First-principles data

the reaction Ru(PhEt)(chd)* → Ru(cyclo[CH2CHCHCHCHCH])(PhEt)* + H* on Ru(0001) (PhEt: ethylbenzene, chd: 1,3-cyclohexadiene) was studied in RPBE//rev-vdW-DF2 (remark: the reactant is unbound in this method, so this means little), where its ETS − EIS, with the adsorbed reactant as initial state equals 0.51 eV.
the reaction CH3CH2CH2C* → CH3CH2CHC* + H* on Mo(110) was studied in r²SCAN+rVV10//rev-vdW-DF2 (remark: the same calculation in rev-vdW-DF2 missed its lab check), where its ETS − EIS, with the adsorbed reactant as initial state equals 0.41 eV.